First-principles data

SevenNet-l3i5+D3(BJ) (machine-learned potential) gives Ba2HgAsBi (Cmc21) a bulk elastic modulus of 34 GPa.